DFT results

| Formula | Space group | System | Functional | Principal ⁷Li hyperfine value (smallest in size) [MHz] | Principal ⁷Li hyperfine value (middle in size) [MHz] | Principal ⁷Li hyperfine value (largest in size) [MHz] |
|---|---|---|---|---|---|---|
| monoclinic HfO2 | P2_1/c, No. 14 | titanium-on-hafnium substitution complexed with the lithium interstitial, charge -1, spin 1, about C1 symmetry, nucleus: Li with 5 O at 1.88 to 2.14 Å, 1 Ti at 2.31 Å and 1 Hf at 2.67 Å, part of the defect, 2.31 Å from the atom with the most spin | hybrid DFT (HSE06) | 6.52 | 6.58 | 14.6 |
| AlN | - | lithium-on-aluminum substitution, charge 0, spin 1, about Cs symmetry, nucleus: Li with 4 N at 1.90 to 2.29 Å, part of the defect, 2.2 Å from the atom with the most spin | hybrid DFT (HSE06) | -6.36 | -7.52 | -11.4 |
| InGaZnO4 | P2/m, No. 10 | lithium-on-zinc substitution complexed with a zinc-on-gallium antisite, Ga and Zn ordered in rows, charge -1, spin 1/2, about C1 symmetry, nucleus: Li with 4 O at 1.95 to 1.99 Å, part of the defect, 1.95 Å from the atom with the most spin | hybrid DFT (HSE06) | 2.33 | -5.98 | -7.04 |
| wurtzite GaN | P63mc | Al on Ga's site next to Li on Ga's site, charge -1, spin 1/2, about C1 symmetry, nucleus: Li with 3 N at 1.96 to 1.98 Å, part of the defect, 2.45 Å from the atom with the most spin | hybrid DFT (HSE06) | -1.49 | -8.84 | -8.87 |